Simulation summary

Q: What does MGGAC give for the (100) surface of ZrCoSi3 (Cmmm) (7.6 Å film)?
A: The mean density of states in a window of roughly ±0.2 eV centred on E_F is 0.617 states/eV per atom.

Q: What does DFT-r2SCAN give for orthorhombic Bi2S2Se(010) (Immm, no. 71) (8.3-Å-thick slab)?
A: The ionization potential (IP) is 5.47 eV.